Simulation summary

Bi3SbSe2Te4, neutral Te vacancy (next to 1 Bi and 2 Sb) in a sheet, 20-atom cell by HSE06@PBE (remark: doubtful) => valence band maximum below the vacuum level 5.14 eV
Li2AgCl3 [Immm], (010) surface, 13.1 Å film by PBEsol => valence band maximum below the vacuum level 5.64 eV